Computed values

F-covered monoclinic HfO2(-111), 18.3 F atoms/nm², reaction Hf* + TMEDA(g) → Hf(TMEDA)* (TMEDA = tetramethylethylenediamine) at a top Hf atom (originally bonded to 6 F; already out on the surface, 6.3 Å from its lattice site), reconstructed surface, 1.31 nm² cell / ωB97M-V//r2SCAN+rVV10 (remark: not checked against measurements; the surface has many rebuilt forms, and lower ones may exist; the surface is metastable, as it has a lower form) / reaction energy for uptake of the ligand -2.91 eV
SrF2(111) slab, reaction Sr* + CO(g) → Sr(CO)* at a top Sr atom (originally bonded to 7 F), surface area of 1.29 nm² per cell / HSE06-D3(BJ)//r2SCAN+rVV10 (remark: not checked against measurements) / reaction energy for uptake of the ligand -0.24 eV
SnF4(001) slab, reaction Sn(C2H5)* + F* + Zn(C2H5)2(g) → Sn(C2H5)2* + ZnF(C2H5)(g) at a top Sn atom (originally bonded to 6 F), surface area of 1.65 nm² per cell / ωB97M-V//r2SCAN+rVV10 (remark: not checked against measurements; a state may be metastable) / reaction energy for uptake of the ligand 0.60 eV
surface-fluorinated α-Al2O3(0001), 15.3 F nm⁻², reaction Al(CH3COO)2* + F* + CH3COOH(g) → Al(CH3COO)3* + HF(g) at a top Al atom (originally bonded to 3 O and 3 F), surface area of 1.37 nm² per cell / RPBE//r2SCAN+rVV10 (remark: not checked against measurements) / reaction energy for uptake of the ligand 0.64 eV
CoCl2 (10-14) with one CoCl2 unit added, reaction Co(NMe3)* + NMe3(g) → Co(NMe3)2* at the added Co atom (originally bonded to 4 Cl), surface area of 1.49 nm² per cell / RPBE//r2SCAN+rVV10 (remark: not checked against measurements; its electronic state is in doubt) / reaction energy for uptake of the ligand 0.15 eV
amorphous ZrF4, reaction Zr(hfac)2* + F* + Hhfac(g) → Zr(hfac)3* + HF(g) at a top Zr atom (originally bonded to 6 F), 1.39 nm² cell / HSE06-D3(BJ)//r2SCAN+rVV10 (remark: not checked against measurements; a state may be metastable; crowded by its periodic images; one site of one small amorphous model) / reaction energy for uptake of the ligand 1.01 eV
pristine bixbyite Y2O3(111) surface, reaction Y* + CF3COOH(g) → Y(CF3COO)* + H* (on O) at a top Y atom (originally bonded to 5 O), surface area of 1.94 nm² per cell / rev-vdW-DF2//r2SCAN+rVV10 (remark: not checked against measurements; a state may be metastable) / reaction energy for uptake of the ligand -2.76 eV
amorphous form of HfOF2, reaction Hf* + NH3(g) → Hf(NH3)* at a top Hf atom (originally bonded to 6 F), surface area of 1.39 nm² per cell / r2SCAN+rVV10 (remark: not checked against measurements; a state may be metastable; one site of one small amorphous model) / reaction energy for uptake of the ligand -1.43 eV
(01-12) surface of α-AlF3 at its hexacoordinate site, reaction Al(PMe3)* + PMe3(g) → Al(PMe3)2* at a top Al atom (originally bonded to 6 F), surface area of 1.92 nm² per cell / HSE06-D3(BJ)//r2SCAN+rVV10 (remark: not checked against measurements; a state may be metastable) / reaction energy for uptake of the ligand 0.64 eV